Computed values

| Compound | Space group | Case | Method | Remark | Result |
|---|---|---|---|---|---|
| La$_2$Ir$_4$InAs$_3$ | #115 | point defect Si$_{\mathrm{As}}$ (8-fold site), 1 of 12 replaced | r²SCAN | - | DOS near E$_F$ (about ±0.4 eV) 0.492 states/eV per atom |
| Ga$_8$PAs$_4$Sb$_3$ | #160 | point defect P$_{\mathrm{Sb}}^{0}$ (site 1 of 3), 48-atom supercell, elemental reference states | PBEsol | - | defect formation energy -0.70 eV |
| Sc$_3$Ir$_2$Ga$_3$ | #157 | - | r²SCAN | - | DOS near E$_F$ (about ±0.4 eV) 0.568 states/eV per atom |
| FePd$_3$ | #139 | point defect Fe$_{\mathrm{Pd}}^{0}$ (site 3 of 3), in the palladium-rich limit, using a cell of 32 atoms | HSE06 | doubtful: it includes the strain energy of another functional's geometry | defect formation energy 0.97 eV |
| Hf$_5$TiN$_5$ | #12 | - | PBEsol | - | formation energy per atom -1.72 eV atom⁻¹ |
| Ag$_4$Zn$_3$ | #139 | - | HSE06 | doubtful | DOS near E$_F$ (about ±0.4 eV) 0.251 states/eV per atom |
| YbRhIn$_5$ | #123 | point defect V$_{\mathrm{Rh}}^{0}$, 28-atom supercell, elemental reference states | MACE-MPA-0 (machine-learned potential) | - | defect formation energy 1.63 eV |
| Cs2LiAgCl4 | P4mm | - | PBEsol | - | average volume per atom 28.8 Å³/atom |
| Ta$_2$MoVS$_8$ | #25 | - | rVV10 | - | formation energy per atom -1.06 eV atom⁻¹ |
| Cd$_3$Hg$_3$SeTe$_5$ | #8 | - | TM | - | formation energy per atom -0.20 eV atom⁻¹ |
| BaRuIrGe$_2$ | #119 | (100) surface plane, t$_{film}$ = 17.1 Å | r2SCAN+SOC | doubtful: it includes the strain energy of another functional's geometry | E$_{surf}$ 1.45 J/m^2 |
| Zr5Sn4 | P63/mcm | Pb substituting for Sn (8-fold site), 12.5% Pb | rSCAN | - | DOS near E$_F$ (about ±0.4 eV) 0.559 states/eV per atom |
| MgCu$_2$SiS$_3$Se | #8 | point defect Cl$_{\mathrm{S}}$ (site 1 of 2), 1 of 15 replaced | MACE-MPA-0+D3(BJ) (machine-learned potential) | - | ΔE$_{sub}$ 0.46 eV |
| YSc$_3$Ni$_4$ | #166 | (10$\bar{1}$0) surface plane, t$_{film}$ = 5.1 Å | r2SCAN+rVV10 | - | DOS near E$_F$ (about ±0.2 eV) 0.799 states/eV per atom |
| TaMoNiAl | #216 | point defect Re$_{\mathrm{Mo}}$, dopant: Re, 12.5% | PBEsol | doubtful: the average over energy may be far from the value at the Fermi level itself, and can even change the other way | DOS near E$_F$ (about ±0.4 eV) 0.621 states/eV per atom |
| Ca$_4$AgCuN$_2$ | #38 | (010) surface plane, t$_{film}$ = 5.3 Å | r²SCAN | - | computed electronic band gap 0.00 eV |
| La5Ru2Au | Fmmm | Ni substituting for Ru, 1 in 8 | HSE06 | - | ΔE$_{sub}$ 0.41 eV |
| La$_3$Ag$_2$Zn | #123 | (101) surface plane, t$_{film}$ = 10.6 Å | r²SCAN | - | WF 2.95 eV |
| cubic barium silicide | - | point defect Mn$_{\mathrm{Si}}$, 1 of 16 replaced | PBEsol+SOC | doubtful: the moment doesn't fit the electron count, so bands are partly filled on this k-mesh | total magnetization of the cell 4.103 μ_B; maximum local spin moment 3.516 μ_B; largest orbital moment magnitude on any atom 0.023 μ_B |
| BaIrGaO6 | P312 | - | LDA | doubtful: it includes the strain energy of another functional's geometry | formation energy per atom -1.81 eV atom⁻¹ |
| Sr$_2$ZnSeO$_6$ | #225 | - | RPA@r2SCAN | - | formation energy per atom -2.06 eV atom⁻¹ |
| Pb$_5$SSe$_3$Te | #8 | (010) surface plane, t$_{film}$ = 6.5 Å | LDA | doubtful: it includes the strain energy of another functional's geometry | E$_{surf}$ 0.52 J/m^2 |
| In$_2$GaN$_3$ | #9 | point defect O$_{\mathrm{i}}^{0}$, 36-atom supercell, elemental reference states | PBEsol | - | defect formation energy 0.86 eV |
| Pb4AsI5 | C2/m | - | HISS+SOC | - | computed electronic band gap 0.75 eV |